Simulation summary

| formula | symmetry | functional | mass density [g cm⁻³] | ΔE vs. competing phases [meV/atom] | density of states at the Fermi level [per eV per atom] |
|---|---|---|---|---|---|
| CuMnNdGe$_2$ | I-4m2, tetragonal | r2SCAN | 7.41 | 19 | 0.40 |